Simulation summary

Ge(100)-p(2×2) (clean, buckled dimers), C atom (bonded to H, O and 2 C) of intact adsorbed iPrOH, areal coverage of 0.78 per square nanometer | PBEsol ΔSCF on r2SCAN+rVV10 geometries (remark: not checked against measurements; less sure, as electrons probably drifted into a level that the hole pulls down) | core-level C 1s binding-energy shift (relative to C bonded to H, O and 2 C in gaseous iPrOH) -0.68 eV